Simulation summary

CrWN$_{2}$ [Cm, no. 8]; r²SCAN; DOS within ~0.4 eV of E$_{F}$: 0.357 states/eV per atom; maximum site-projected spin moment: 2.910 μ_B
rhabdophane-type lanthanum phosphate, neutral Cu interstitial, 36-atom supercell, elemental reference states; LDA (remark: doubtful: it includes the strain energy of another functional's geometry); ΔE$_{f}$: 3.56 eV
NiAg$_{2}$Cu$_{5}$ [Pmmm, no. 47], Cu-site Li (next to 2 Ag and 10 Cu), 1 in every 20 substituted; GGA-PBEsol; DOS within ~0.4 eV of E$_{F}$: 0.449 states/eV per atom
orthorhombic perovskite calcium zirconate, (001)-oriented surface, 5.6 Å thick film; r²SCAN+rVV10; E$_{vac}$ − E$_{VBM}$: 5.89 eV
Cs4Au3Ag [Pmm2], neutral Cs vacancy (next to 7 Au), 32-atom cell; GGA-PBEsol (remark: doubtful); total spin moment m$_{s}$ of the cell: 0.250 μ_B; maximum site-projected spin moment: 0.012 μ_B
TaSn$_{2}$S$_{6}$ [C2/m, no. 12], two-dimensional (2D) nanosheet, 1-layer-thick film; HSE06+D3(BJ); DOS within ~0.2 eV of E$_{F}$: 0.144 states/eV per atom
Mg$_{6}$In$_{2}$Ga [P-62m, no. 189], neutral C interstitial, 27-atom supercell, elemental reference states; r²SCAN (remark: doubtful); ΔE$_{f}$: 1.93 eV
Ti$_{4}$Co$_{5}$Ir$_{3}$ [Pm, no. 6]; GGA-PBEsol (remark: doubtful: the cell and its end members may not have kept one structure); ΔH$_{mix}$ relative to TiIr$_{2}$ (Pnma) and TiCo$_{2}$ (Pnma): -2.202 meV/atom
CaYS$_{2}$ [P6$_{3}$/mmc, no. 194], Ca-site Sr, 1 in every 8 substituted; GGA-PBEsol; DOS within ~0.4 eV of E$_{F}$: 0.337 states/eV per atom
Ba$_{2}$Bi$_{2}$O$_{2}$Se$_{3}$ [C2/m, no. 12], Bi-site Mg, 1 in every 6 substituted; r²SCAN; lattice parameter a: 14.02 Å; b lattice parameter: 4.146 Å; unit-cell edge length c: 9.989 Å; mean separation between the doped site and its nearest neighbour (NN): 1.905 Å; volume change per atom: -1.618 %
Ti$_{2}$MoAl [P4/mmm, no. 123], (110)-oriented surface, 6.8 Å thick film; r²SCAN; DOS within ~0.2 eV of E$_{F}$: 1.005 states/eV per atom
Ba$_{2}$LuWO$_{6}$ [Fm-3m, no. 225], Lu-site Y, 1 in every 4 substituted; MS-B86bl (remark: doubtful: it includes the strain energy of another functional's geometry); substitutional energy: -0.17 eV
BiGaO3 [Pmc21], neutral O vacancy (site 3 of 3), 30-atom cell, from the pure elements; LDA (remark: doubtful: it includes the strain energy of another functional's geometry); ΔE$_{f}$: 4.50 eV
TaCo2Ni, (0001) film, about 12 Å thick (on the ordered crystal's own axes), with Ru for the outermost Co; GGA-PBEsol; work function Φ: 5.31 eV
CaCu$_{4}$Zn$_{2}$ [I4/mmm, no. 139], (101)-oriented surface, 11.7 Å thick film; HSE; calculated bandgap: 0.00 eV
YRhInGa$_{4}$ [P4/mmm, no. 123], Ga-site Sn, 1 in every 16 substituted; PBEsol+DMFT; largest long-lived d-shell local moment in the paramagnetic state: 0.043 μ_B; largest instantaneous d-shell moment m$_{inst}$: 1.165 μ_B
PtPdNi2 [R-3m], (11-20) surface, 6.6 Å film; GGA-PBEsol; total magnetic moment per atom: 0.49 μB/atom
Cr$_{2}$CoGe [F-43m, no. 216]; GGA-PBEsol (remark: doubtful); V/N: 11.5 A^3/atom
Ti$_{4}$CP$_{2}$N [P-3m1, no. 164], (11-20)-oriented surface, 7.8 Å thick film; r²SCAN; DOS within ~0.2 eV of E$_{F}$: 0.438 states/eV per atom
Zr$_{2}$Ta$_{3}$Ge$_{4}$ [P2$_{1}$/c, no. 14], (100)-oriented surface, 13.0 Å thick film; HSE12; DOS within ~0.2 eV of E$_{F}$: 0.312 states/eV per atom
TiPtS2Se2 [Pm], Te substituting for Se (next to 1 Pt and 2 Ti), 1 in 8; r²SCANh+SOC; calculated largest gap near E$_{F}$: 0.792 eV; calculated gap between the highest occupied and lowest unoccupied levels: 0.792 eV
chromium gallium carbide MAX phase, Ga-site Be, 1 in every 8 substituted; GGA-PBEsol; DOS within ~0.4 eV of E$_{F}$: 0.844 states/eV per atom
Sc$_{2}$AsTe [R-3m, no. 166], Te-site Se, 1 in every 7 substituted; LDA; DOS within ~0.4 eV of E$_{F}$: 0.467 states/eV per atom
Au$_{3}$SnBiSb [Cmcm, no. 63]; HSE; V/N: 24.1 A^3/atom